{"compound": "cubic SrAu₄In", "space_group": "F4̄3m", "method": "r²SCAN", "plasma frequency [eV]": 4.94, "rms Fermi velocity [×10⁵ m/s]": 6.12, "resistivity times mean free path [×10⁻¹⁶ Ω m²]": 13.4}
{"compound": "monoclinic Y₆PtP₂S₃", "space_group": "C2/m", "method": "r²SCAN", "plasma frequency [eV]": 2.64, "rms Fermi velocity [×10⁵ m/s]": 3.54, "resistivity times mean free path [×10⁻¹⁶ Ω m²]": 27.6, "lowest plasma frequency [eV]": 1.99, "highest plasma frequency [eV]": 3.11, "resistivity times mean free path along best axis [×10⁻¹⁶ Ω m²]": 22.2}
{"compound": "BaSc2P2", "space_group": "P-3m1", "method": "r2SCAN+rVV10", "plasma frequency [eV]": 1.53, "rms Fermi velocity [×10⁵ m/s]": 2.17, "resistivity times mean free path [×10⁻¹⁶ Ω m²]": 48.8, "lowest plasma frequency [eV]": 1.50, "highest plasma frequency [eV]": 1.55, "resistivity times mean free path along best axis [×10⁻¹⁶ Ω m²]": 48.6}
{"compound": "monoclinic La₃Ni₂Si₄", "space_group": "C2/m", "method": "r²SCAN", "plasma frequency [eV]": 2.57, "rms Fermi velocity [×10⁵ m/s]": 3.05, "resistivity times mean free path [×10⁻¹⁶ Ω m²]": 24.8, "lowest plasma frequency [eV]": 1.83, "highest plasma frequency [eV]": 3.07, "resistivity times mean free path along best axis [×10⁻¹⁶ Ω m²]": 18.6}
{"compound": "hexagonal SmCrGe₃", "space_group": "P6₃/mmc", "method": "r²SCAN", "plasma frequency [eV]": 2.19, "rms Fermi velocity [×10⁵ m/s]": 4.09, "resistivity times mean free path [×10⁻¹⁶ Ω m²]": 44.9, "lowest plasma frequency [eV]": 1.34, "highest plasma frequency [eV]": 2.52, "resistivity times mean free path along best axis [×10⁻¹⁶ Ω m²]": 34.8}
{"compound": "hexagonal Ba₂AuZnGe₂", "space_group": "P6̄m2", "method": "r²SCAN", "plasma frequency [eV]": 3.13, "rms Fermi velocity [×10⁵ m/s]": 4.13, "resistivity times mean free path [×10⁻¹⁶ Ω m²]": 28.2, "lowest plasma frequency [eV]": 0.50, "highest plasma frequency [eV]": 3.82, "resistivity times mean free path along best axis [×10⁻¹⁶ Ω m²]": 19.3}
{"compound": "cubic CuZnGa", "space_group": "F4̄3m", "method": "r²SCAN", "plasma frequency [eV]": 9.55, "rms Fermi velocity [×10⁵ m/s]": 13.2, "resistivity times mean free path [×10⁻¹⁶ Ω m²]": 7.23}
{"compound": "tetragonal La₃AgAl₂", "space_group": "P4/mmm", "method": "r²SCAN", "plasma frequency [eV]": 3.28, "rms Fermi velocity [×10⁵ m/s]": 4.67, "resistivity times mean free path [×10⁻¹⁶ Ω m²]": 23.6, "lowest plasma frequency [eV]": 3.26, "highest plasma frequency [eV]": 3.32, "resistivity times mean free path along best axis [×10⁻¹⁶ Ω m²]": 22.3}
{"compound": "tetragonal TiTaWRu", "space_group": "P4mm", "method": "r²SCAN", "plasma frequency [eV]": 5.31, "rms Fermi velocity [×10⁵ m/s]": 5.66, "resistivity times mean free path [×10⁻¹⁶ Ω m²]": 10.9, "lowest plasma frequency [eV]": 4.79, "highest plasma frequency [eV]": 5.56, "resistivity times mean free path along best axis [×10⁻¹⁶ Ω m²]": 10.0}
{"compound": "tetragonal La₂RhPd₃Ga₄", "space_group": "P4̄m2", "method": "r²SCAN", "plasma frequency [eV]": 4.12, "rms Fermi velocity [×10⁵ m/s]": 4.47, "resistivity times mean free path [×10⁻¹⁶ Ω m²]": 14.0, "lowest plasma frequency [eV]": 2.74, "highest plasma frequency [eV]": 4.66, "resistivity times mean free path along best axis [×10⁻¹⁶ Ω m²]": 10.8}
{"compound": "orthorhombic MgAgZnGa₂", "space_group": "Cmcm", "method": "r²SCAN", "plasma frequency [eV]": 6.67, "rms Fermi velocity [×10⁵ m/s]": 10.4, "resistivity times mean free path [×10⁻¹⁶ Ω m²]": 12.4, "lowest plasma frequency [eV]": 5.58, "highest plasma frequency [eV]": 7.55, "resistivity times mean free path along best axis [×10⁻¹⁶ Ω m²]": 10.3}
{"compound": "RhZn", "space_group": "Pm-3m", "method": "r²SCAN", "plasma frequency [eV]": 7.38, "rms Fermi velocity [×10⁵ m/s]": 7.89, "resistivity times mean free path [×10⁻¹⁶ Ω m²]": 7.34}
{"compound": "Ca2RhAu3Ga4", "space_group": "P-4m2", "method": "r²SCAN", "plasma frequency [eV]": 4.57, "rms Fermi velocity [×10⁵ m/s]": 6.73, "resistivity times mean free path [×10⁻¹⁶ Ω m²]": 16.7, "lowest plasma frequency [eV]": 2.96, "highest plasma frequency [eV]": 5.19, "resistivity times mean free path along best axis [×10⁻¹⁶ Ω m²]": 13.0}
{"compound": "orthorhombic HfZrPdCu", "space_group": "Amm2", "method": "r²SCAN", "plasma frequency [eV]": 2.92, "rms Fermi velocity [×10⁵ m/s]": 2.96, "resistivity times mean free path [×10⁻¹⁶ Ω m²]": 18.5, "lowest plasma frequency [eV]": 2.48, "highest plasma frequency [eV]": 3.48, "resistivity times mean free path along best axis [×10⁻¹⁶ Ω m²]": 14.6}
{"compound": "tetragonal MnFe₄", "space_group": "I4/m", "method": "r²SCAN", "plasma frequency [eV]": 5.63, "rms Fermi velocity [×10⁵ m/s]": 4.41, "resistivity times mean free path [×10⁻¹⁶ Ω m²]": 8.85, "lowest plasma frequency [eV]": 5.36, "highest plasma frequency [eV]": 6.12, "resistivity times mean free path along best axis [×10⁻¹⁶ Ω m²]": 5.88}
{"compound": "ScPdAl3", "space_group": "Pnma", "method": "r²SCAN", "plasma frequency [eV]": 3.70, "rms Fermi velocity [×10⁵ m/s]": 4.53, "resistivity times mean free path [×10⁻¹⁶ Ω m²]": 17.1, "lowest plasma frequency [eV]": 2.25, "highest plasma frequency [eV]": 5.18, "resistivity times mean free path along best axis [×10⁻¹⁶ Ω m²]": 9.16}
{"compound": "V2CrAs4", "space_group": "C2/m", "method": "r²SCAN", "plasma frequency [eV]": 2.80, "rms Fermi velocity [×10⁵ m/s]": 3.51, "resistivity times mean free path [×10⁻¹⁶ Ω m²]": 23.9, "lowest plasma frequency [eV]": 2.56, "highest plasma frequency [eV]": 3.05, "resistivity times mean free path along best axis [×10⁻¹⁶ Ω m²]": 20.1}
{"compound": "rhombohedral Sc₄Pd₃Pt", "space_group": "R3̄m", "method": "r²SCAN", "plasma frequency [eV]": 5.76, "rms Fermi velocity [×10⁵ m/s]": 6.11, "resistivity times mean free path [×10⁻¹⁶ Ω m²]": 9.48, "lowest plasma frequency [eV]": 5.73, "highest plasma frequency [eV]": 5.78, "resistivity times mean free path along best axis [×10⁻¹⁶ Ω m²]": 9.40}
{"compound": "orthorhombic Ca₂ZnAl", "space_group": "Amm2", "method": "r²SCAN", "plasma frequency [eV]": 3.81, "rms Fermi velocity [×10⁵ m/s]": 5.17, "resistivity times mean free path [×10⁻¹⁶ Ω m²]": 18.9, "lowest plasma frequency [eV]": 2.53, "highest plasma frequency [eV]": 5.14, "resistivity times mean free path along best axis [×10⁻¹⁶ Ω m²]": 11.9}
{"compound": "tetragonal La₂Rh₃IrGa₄", "space_group": "P4̄m2", "method": "r²SCAN", "plasma frequency [eV]": 4.32, "rms Fermi velocity [×10⁵ m/s]": 5.54, "resistivity times mean free path [×10⁻¹⁶ Ω m²]": 15.9, "lowest plasma frequency [eV]": 3.28, "highest plasma frequency [eV]": 5.87, "resistivity times mean free path along best axis [×10⁻¹⁶ Ω m²]": 9.27}
{"compound": "tetragonal ZrCuIn₂", "space_group": "P4/mmm", "method": "r²SCAN", "plasma frequency [eV]": 4.59, "rms Fermi velocity [×10⁵ m/s]": 6.74, "resistivity times mean free path [×10⁻¹⁶ Ω m²]": 17.0, "lowest plasma frequency [eV]": 4.46, "highest plasma frequency [eV]": 4.85, "resistivity times mean free path along best axis [×10⁻¹⁶ Ω m²]": 15.1}
{"compound": "tetragonal Ag₃SiSe₄", "space_group": "I4̄2m", "method": "r2SCAN+rVV10", "plasma frequency [eV]": 2.18, "rms Fermi velocity [×10⁵ m/s]": 2.09, "resistivity times mean free path [×10⁻¹⁶ Ω m²]": 22.9, "lowest plasma frequency [eV]": 2.03, "highest plasma frequency [eV]": 2.26, "resistivity times mean free path along best axis [×10⁻¹⁶ Ω m²]": 20.7}
{"compound": "TlLa5Te4", "space_group": "I4/m", "method": "r2SCAN+rVV10", "plasma frequency [eV]": 2.88, "rms Fermi velocity [×10⁵ m/s]": 4.91, "resistivity times mean free path [×10⁻¹⁶ Ω m²]": 30.0, "lowest plasma frequency [eV]": 2.70, "highest plasma frequency [eV]": 3.22, "resistivity times mean free path along best axis [×10⁻¹⁶ Ω m²]": 24.5}
{"compound": "NbCo2Pd", "space_group": "P4/mmm", "method": "r²SCAN", "plasma frequency [eV]": 3.51, "rms Fermi velocity [×10⁵ m/s]": 4.55, "resistivity times mean free path [×10⁻¹⁶ Ω m²]": 20.3, "lowest plasma frequency [eV]": 3.33, "highest plasma frequency [eV]": 3.60, "resistivity times mean free path along best axis [×10⁻¹⁶ Ω m²]": 19.8}
{"compound": "tetragonal ordered SrAu₂Sn₀.₅Si₁.₅", "space_group": "P4̄m2", "method": "r²SCAN", "plasma frequency [eV]": 5.29, "rms Fermi velocity [×10⁵ m/s]": 8.24, "resistivity times mean free path [×10⁻¹⁶ Ω m²]": 15.0, "lowest plasma frequency [eV]": 4.75, "highest plasma frequency [eV]": 5.54, "resistivity times mean free path along best axis [×10⁻¹⁶ Ω m²]": 13.5}
{"compound": "AuAs3", "space_group": "Pmm2", "method": "r²SCAN", "plasma frequency [eV]": 7.40, "rms Fermi velocity [×10⁵ m/s]": 11.4, "resistivity times mean free path [×10⁻¹⁶ Ω m²]": 10.7, "lowest plasma frequency [eV]": 6.36, "highest plasma frequency [eV]": 8.51, "resistivity times mean free path along best axis [×10⁻¹⁶ Ω m²]": 8.42}
{"compound": "orthorhombic FeNi₂Cu", "space_group": "Pmmm", "method": "r²SCAN", "plasma frequency [eV]": 6.58, "rms Fermi velocity [×10⁵ m/s]": 5.91, "resistivity times mean free path [×10⁻¹⁶ Ω m²]": 7.93, "lowest plasma frequency [eV]": 5.83, "highest plasma frequency [eV]": 7.28, "resistivity times mean free path along best axis [×10⁻¹⁶ Ω m²]": 5.58}
{"compound": "tetragonal Co₃CrN₄", "space_group": "I4̄2m", "method": "r²SCAN", "plasma frequency [eV]": 1.93, "rms Fermi velocity [×10⁵ m/s]": 2.29, "resistivity times mean free path [×10⁻¹⁶ Ω m²]": 34.0, "lowest plasma frequency [eV]": 1.75, "highest plasma frequency [eV]": 2.02, "resistivity times mean free path along best axis [×10⁻¹⁶ Ω m²]": 31.4}
{"compound": "tetragonal Sc₁₂MgAl₃", "space_group": "P4/mmm", "method": "r²SCAN", "plasma frequency [eV]": 2.51, "rms Fermi velocity [×10⁵ m/s]": 2.60, "resistivity times mean free path [×10⁻¹⁶ Ω m²]": 22.4, "lowest plasma frequency [eV]": 2.08, "highest plasma frequency [eV]": 2.70, "resistivity times mean free path along best axis [×10⁻¹⁶ Ω m²]": 19.1}
{"compound": "orthorhombic Pt₅Zn₂Ga", "space_group": "Pbam", "method": "r²SCAN", "plasma frequency [eV]": 3.82, "rms Fermi velocity [×10⁵ m/s]": 4.46, "resistivity times mean free path [×10⁻¹⁶ Ω m²]": 17.1, "lowest plasma frequency [eV]": 3.44, "highest plasma frequency [eV]": 4.26, "resistivity times mean free path along best axis [×10⁻¹⁶ Ω m²]": 15.0}
{"compound": "tetragonal TaPd₆In", "space_group": "P4/mmm", "method": "r²SCAN", "plasma frequency [eV]": 2.46, "rms Fermi velocity [×10⁵ m/s]": 5.62, "resistivity times mean free path [×10⁻¹⁶ Ω m²]": 49.2, "lowest plasma frequency [eV]": 2.44, "highest plasma frequency [eV]": 2.48, "resistivity times mean free path along best axis [×10⁻¹⁶ Ω m²]": 49.0}
{"compound": "tetragonal La₃Ag₂Au", "space_group": "P4/mmm", "method": "r²SCAN", "plasma frequency [eV]": 4.82, "rms Fermi velocity [×10⁵ m/s]": 5.86, "resistivity times mean free path [×10⁻¹⁶ Ω m²]": 13.0, "lowest plasma frequency [eV]": 4.44, "highest plasma frequency [eV]": 5.01, "resistivity times mean free path along best axis [×10⁻¹⁶ Ω m²]": 12.3}